First-principles data

V8NiPd intermetallic (Cmmm, orthorhombic) was studied in DFT-r2SCAN (remark: doubtful: the cell and its end members may not have kept one structure), where its alloy formation enthalpy from the I4/mmm parent compounds V4Pd and V4Ni equals 15.83 meV/atom.